Calculations on an O atom (neighbours Ga at 1.78 Å (which has 4 O), Zn at 1.93 Å (5 O), In at 2.16 Å (5 O); 2.53 Å from the defect) at interstitial H (charge -1; as H on metal; nearest metals Zn at 1.7 Å, In at 1.8 Å, Ga at 3.0 Å, Zn at 3.0 Å and Ga at 3.5 Å) in non-crystalline InGaZnO4 formed by cooling at 270 kelvin per picosecond with LAK on r2SCAN geometries (remark: such values missed their lab check; a learned potential made the glass; usually not the lowest form at this charge) yield a quadrupole coupling C_Q of ¹⁷O of 5.10 MHz and a field-gradient asymmetry η of 0.58.
Calculations on an O atom (bonded to 1 In, 1 Ga and 1 Zn; 2.82 Å from the defect) at an O vacancy (charge 0; the missing O was bonded to 2 In and 2 Zn; nearest metals Zn at 1.7 Å, In at 1.7 Å, In at 2.3 Å, Zn at 3.0 Å and Ga at 3.5 Å) in amorphous oxide with a metal composition of In:Ga:Zn = 1:1:2 with r²SCAN (remark: such values missed their lab check; a learned potential made the glass; the structure isn't a minimum in HSE06) yield a quadrupole coupling C_Q of ¹⁷O of 4.31 MHz and a field-gradient asymmetry η of 0.23.
Calculations on an O atom (bonded to 2 In and 2 Zn; 3.47 Å from the defect) at an O vacancy holding two H (charge 0; as two H on metals; the missing O was bonded to 3 In and 1 Ga; nearest metals Ga at 1.9 Å, In at 2.3 Å, In at 2.6 Å, In at 2.6 Å and Ga at 3.3 Å) in amorphous In-Ga-Zn oxide (In:Ga:Zn = 2:1:2) with LAK on r2SCAN geometries (remark: such values missed their lab check; a learned potential made the glass) yield a quadrupole coupling C_Q of ¹⁷O of -2.17 MHz.
With LAK on r2SCAN geometries, we obtain for an O atom (bonded to 2 In and 1 Ga at 1.86 to 2.22 Å) in amorphous oxide with a metal composition of In:Ga:Zn = 5:1:6 (defect-free, quenched sample 1) (remark: such values missed their lab check; a learned potential made the glass) a quadrupole coupling C_Q of ¹⁷O of 3.30 MHz.
With r2SCAN with semicore states, we obtain for an O atom (bonded to 1 In, 1 Ga and 1 Zn at 1.81 to 2.09 Å) in amorphous oxide with a metal composition of In:Ga:Zn = 3:1:2 (defect-free, quenched sample 6) (remark: such values missed their lab check; a learned potential made the glass) a quadrupole coupling C_Q of ¹⁷O of 4.80 MHz.
With r²SCAN, we obtain for an O atom (neighbours Zn at 2.05 Å (which has 4 O), Zn at 2.07 Å (4 O), In at 2.26 Å (6 O), In at 2.37 Å (6 O); 3.35 Å from the defect) at an O vacancy holding one H (charge -1; as H on metal; the missing O was bonded to 4 In; nearest metals In at 1.9 Å, In at 2.1 Å, In at 2.3 Å, In at 2.6 Å and Zn at 3.1 Å) in amorphous In-Zn oxide (In:Zn = 1:1) (remark: such values missed their lab check; a learned potential made the glass; it may ionize in a larger cell; metals trap two of the electrons, and in HSE06 such forms are almost never as stable as charge +1) a quadrupole coupling C_Q of ¹⁷O of 3.00 MHz and a field-gradient asymmetry η of 0.63.
Calculations on an O atom (bonded to 3 In; 2.67 Å from the defect) at interstitial H (charge -1; as a hydroxyl; nearest metals In at 2.3 Å, Zn at 2.4 Å, In at 2.5 Å, Zn at 2.5 Å and In at 2.7 Å) in amorphous In-Ga-Zn oxide (In:Ga:Zn = 4:1:1) with r²SCAN (remark: such values missed their lab check; a learned potential made the glass; it may ionize in a larger cell; metals trap two of the electrons, and in HSE06 such forms are almost never as stable as charge +1) yield a quadrupole coupling C_Q of ¹⁷O of 4.10 MHz and a field-gradient asymmetry η of 0.48.
With HSE06 on r2SCAN geometries, we obtain for an O atom (bonded to 2 Ga and 2 Zn; 2.39 Å from the defect) at an O vacancy holding one H (charge +1; as H on metal; the missing O was bonded to 1 In, 1 Ga and 1 Zn; nearest metals Ga at 1.8 Å, In at 2.1 Å, Zn at 2.5 Å, Ga at 2.8 Å and Zn at 3.4 Å) in amorphous oxide with a metal composition of In:Ga:Zn = 1:2:1 (remark: such values missed their lab check; a learned potential made the glass) a quadrupole coupling C_Q of ¹⁷O of -3.33 MHz.